AlSb [F-43m, no. 216], copper interstitial defect, q = +1, defect density 1×10²⁰ cm⁻³, without phonon-carrier scattering
functional: PBEsol (partly with r2SCAN force constants) + T-matrix and Boltzmann transport
remark: the same calculation in r2SCAN missed its lab check on dopants that give free carriers; the defect's scattering is probably a little low; rough, as an atom is too loosely held to be harmonic
mean phonon relaxation rate due to defect scattering at 0.5 THz: 0.040 ns⁻¹
mean phonon relaxation rate due to defect scattering at 1 THz: 1.3 ns⁻¹
mean phonon relaxation rate due to defect scattering at 1.5 THz: 26 ns⁻¹
mean phonon relaxation rate due to defect scattering at 2 THz: 45 ns⁻¹
mean phonon relaxation rate due to defect scattering at 3 THz: 47 ns⁻¹

β-Ga2O3, bismuth substitutional on gallium, octahedral Ga site, neutral charge state, defect concentration 1 × 10²⁰ cm⁻³
functional: HSE06 (partly with r2SCAN force constants) + T-matrix and Boltzmann transport
remark: the same calculation in r2SCAN missed its lab check
mean phonon relaxation rate due to defect scattering at 1.5 THz: 180 ns⁻¹
mean phonon relaxation rate due to defect scattering at 2 THz: 85 ns⁻¹
mean phonon relaxation rate due to defect scattering at 3 THz: 140 ns⁻¹
mean phonon relaxation rate due to defect scattering at 4 THz: 82 ns⁻¹
mean phonon relaxation rate due to defect scattering at 6 THz: 84 ns⁻¹

diamond-cubic Ge [Fd-3m], I on Ge's site, charge +1, no free-carrier scattering, 1e20 defects/cm³
functional: HSE06 (partly with r2SCAN force constants) + T-matrix and Boltzmann transport
remark: the same calculation in r2SCAN missed its lab check on dopants that give free carriers; rough, as its electronic state depends on the k-points; the force constants are rough
mean phonon relaxation rate due to defect scattering at 0.5 THz: 0.21 ns⁻¹
mean phonon relaxation rate due to defect scattering at 1 THz: 4.9 ns⁻¹
mean phonon relaxation rate due to defect scattering at 1.5 THz: 170 ns⁻¹
mean phonon relaxation rate due to defect scattering at 2 THz: 130 ns⁻¹
mean phonon relaxation rate due to defect scattering at 3 THz: 100 ns⁻¹
mean phonon relaxation rate due to defect scattering at 4 THz: 79 ns⁻¹